| formula | symmetry | case | method | remark | E_f [eV atom⁻¹] |
|---|---|---|---|---|---|
| Ni2Fe3Co2 | Imm2 | - | DFT-PBEsol | - | 0.0 |
| HfNb3C2P2 | P3m1 | - | MACE-MPA-0 (machine-learned potential) | - | -0.9 |
| CoPt2Cu2Al | Fmm2 | - | PET-OMat-S (machine-learned potential) | - | -0.1 |
| Ca3LaTe4 | Cmmm | - | r2SCAN-L | doubtful: it includes the strain energy of another functional's geometry | -1.8 |
| GdCr2Ge2 | I4/mmm | - | hybrid DFT (HSE06) | - | -0.5 |
| Zr2GaB | R-3m | - | hybrid DFT (HSE06) | doubtful: it includes the strain energy of another functional's geometry | -0.6 |
| C6H14N4O4S2 | P-1 | - | HSE06+D3(BJ) | doubtful: it includes the strain energy of another functional's geometry | -0.4 |
| PdSnSe4 | C2/m | started as P-1 | MACE-MPA-0 (machine-learned potential) | doubtful: it includes the strain energy of another functional's geometry | -0.3 |
| Sr3Pt | P6322 | - | TM | doubtful: it includes the strain energy of another functional's geometry | -0.4 |
| ScNi3Ga2 | P63/mmc | - | PET-OMat-S (machine-learned potential) | - | -0.5 |
| MgHg2Te3 | Cmc21 | - | PET-MAD-S 1.6+D3(BJ) (machine-learned potential) | - | -0.5 |
| Zr6C | P-31m | - | MS-PBEl | - | -0.2 |